With r²SCAN+rVV10, we obtain for PtI3Cl (Cc, no. 9) a density ρ of 6.10 g/cm³, an energy relative to competing phases of 35 meV/atom and a cohesive energy per atom of 2.63 eV per atom.
Calculations on defect stannite cadmium indium telluride with r²SCAN+rVV10 yield a ΔEf of -0.47 eV per atom.
Calculations on Ru3UC (Pm-3m, no. 221) with r²SCAN+rVV10 yield a volume per atom of 14.2 A^3/atom.
With PBE, from the elastic constants, we obtain for Zr2Mg2Li3B2 (P-6m2, no. 187) a polycrystalline P-wave velocity VP of 5.44 km/s, a S-wave velocity VS of the polycrystalline aggregate of 3.22 km/s and a ΘD (elastic) of 357 K.